First-principles data

Calculations on Bi_Si in gittinsite (CaO7Si2Zr) (1 in 6) with DFT (PBEsol) yield a M_tot per cell of 1 Bohr magnetons and a max. atomic spin moment m_s of 0.240 Bohr magnetons. With LDA (VWN), we obtain for neutral F_i in monoclinic CdMg6O8Zn [C2/m] (32-atom cell) a M_tot per cell of 1 Bohr magnetons and a max. atomic spin moment m_s of 0.424 Bohr magnetons. Calculations on neutral V_P in monoclinic AuCsPRb [P2_1/m] (32-atom cell) with r2SCAN+D4 (remark: doubtful: the moment doesn't fit the electron count, so bands are partly filled on this k-mesh) yield a M_tot per cell of 0.745 Bohr magnetons and a max. atomic spin moment m_s of 0.035 Bohr magnetons. Calculations on a neutral Al vacancy (next to 4 P) in Al5NP4 [I-4] (30-atom cell) with BLYP+D3 yield a M_tot per cell of 3 Bohr magnetons and a max. atomic spin moment m_s of 0.492 Bohr magnetons. Calculations on Sr_Nb in wolframite-type InNbO4 (1 in 4) with DFT (PBEsol) yield a M_tot per cell of 3 Bohr magnetons and a max. atomic spin moment m_s of 0.430 Bohr magnetons. With rVV10, we obtain for Rh_Ga (site 1 of 2) in 2H ε-GaSe (1 in 16) (remark: doubtful) a M_tot per cell of 0.222 Bohr magnetons and a max. atomic spin moment m_s of 0.132 Bohr magnetons. Calculations on Cr substituting for Zn in Cu2ZnSnS4 [I-42m] (1 in 5) with r2SCAN+rVV10 yield a M_tot per cell of 4 Bohr magnetons and a max. atomic spin moment m_s of 3.411 Bohr magnetons. With r2SCAN meta-GGA, we obtain for S_Cl in tetragonal AgCl6Cs2In [I4/mmm] (1 in 18) a M_tot per cell of 1 Bohr magnetons and a max. atomic spin moment m_s of 0.558 Bohr magnetons. With r2SCAN meta-GGA, we obtain for Bi_S (site 1 of 5) in a sheet of S5Se5Sn4Ti (1 in 10) (remark: doubtful) a M_tot per cell of 0.333 Bohr magnetons and a max. atomic spin moment m_s of 0.246 Bohr magnetons. Calculations on Ir substituting for Ti in karrooite (MgTi2O5) [Cmcm] (1 in 12) with mTASK yield a M_tot per cell of 1 Bohr magnetons and a max. atomic spin moment m_s of 0.707 Bohr magnetons. Calculations on Mn_Si (site 2 of 3) in monoclinic Ge13Si3 [Cm] (1 in 12) with DFT-LDA (remark: doubtful: the moment doesn't fit the electron count, so bands are partly filled on this k-mesh) yield a M_tot per cell of 3.152 Bohr magnetons and a max. atomic spin moment m_s of 3.030 Bohr magnetons. Calculations on neutral Rb_i in trigonal Br6GeRbSb [P312] (27-atom cell) with MS1 yield a M_tot per cell of 1.001 Bohr magnetons. Calculations on Te_S (2-fold site) in monoclinic FeRbS2 [C2/m] (1 in 20) with r2SCAN meta-GGA yield a M_tot per cell of 0.000 Bohr magnetons and a max. atomic spin moment m_s of 3.335 Bohr magnetons. With r2SCAN+D3(BJ)-ATM, we obtain for Cd_Bi (site 2 of 2) in rhombohedral Bi2LaO6Sc [R3] (1 in 6) a M_tot per cell of 1 Bohr magnetons and a max. atomic spin moment m_s of 0.188 Bohr magnetons. With r2SCAN meta-GGA, we obtain for S_As in rhombohedral AsKLi2 [R-3m] (1 in 16) (remark: doubtful) a M_tot per cell of 0.000 Bohr magnetons and a max. atomic spin moment m_s of 0.000 Bohr magnetons. Calculations on neutral V_Sb in tetragonal B4GaP4Sb [I-4] (40-atom cell) with DFT (PBEsol) (remark: doubtful: the moment doesn't fit the electron count, so bands are partly filled on this k-mesh) yield a M_tot per cell of 0.547 Bohr magnetons and a max. atomic spin moment m_s of 0.042 Bohr magnetons. With HLE17, we obtain for Ag substituting for Sc in wolframite-type ScTaO4 [P2/c] (1 in 4) a M_tot per cell of 2 Bohr magnetons and a max. atomic spin moment m_s of 0.628 Bohr magnetons. With r2SCAN meta-GGA, we obtain for Pb substituting for Sb (site 2 of 2) in RbSbS2 [P-1] (12.5% Pb) a M_tot per cell of 1 Bohr magnetons and a max. atomic spin moment m_s of 0.213 Bohr magnetons. With r2SCAN meta-GGA, we obtain for P_S (next to 1 Cd and 3 Mg) in triclinic Cd4Mg3S4Se3 [P1] (1 in 8) a M_tot per cell of 0.999 Bohr magnetons and a max. atomic spin moment m_s of 0.308 Bohr magnetons. Calculations on neutral V_C (site 1 of 4) in orthorhombic C6Si5Sn [Pmm2] (72-atom cell) with DD-PBE0 (remark: doubtful) yield a M_tot per cell of 0.000 Bohr magnetons. With WC, we obtain for In_Nb in cubic double perovskite AlNbO6Sr2 (1 in 4) (remark: doubtful: the moment doesn't fit the electron count, so bands are partly filled on this k-mesh) a M_tot per cell of 1.304 Bohr magnetons and a max. atomic spin moment m_s of 0.090 Bohr magnetons. With r2SCAN meta-GGA, we obtain for a neutral Br vacancy in YTlGeBr6 [P312] (27-atom cell) a M_tot per cell of 1 Bohr magnetons and a max. atomic spin moment m_s of 0.369 Bohr magnetons. Calculations on Mn_Cr in trigonal CdCl6CrRb [P312] (1 in 6) with r2SCAN meta-GGA yield a M_tot per cell of 19 Bohr magnetons and a max. atomic spin moment m_s of 3.770 Bohr magnetons. With SOGGA, we obtain for Ti_V in cubic F6HfV [Fm-3m] (1 in 4) a M_tot per cell of 8.97 Bohr magnetons and a max. atomic spin moment m_s of 2.628 Bohr magnetons.